- HfO2 (space group Pca21), C on O's site next to C on O's site, charge 0, at a 4-fold site of O, C1 symmetry: PBEsol at r2SCAN's lattice d(C–C) at the defect 1.379 Å